Computed values

r2SCAN+rVV10 gives monolayer MoTe<sub>2</sub> with an adsorbed Ni_6 cluster (most stable 3D or vertical isomer) (remark: an atom lies within the surface) a r<sub>min</sub>(Ni-Ni) within the cluster of 2.28 Å, a nearest-neighbour distance to surface Te of 2.39 Å, a Bader net charge on the supported cluster (positive = electron-deficient) of -0.65 e, a net spin magnetization of the cluster by Hirshfeld partitioning of 1.8 μ_B and a cluster–support adhesion energy, E<sub>adh</sub> (gas-phase cluster fixed in the adsorbed geometry as reference, positive for binding) of 8.42 eV.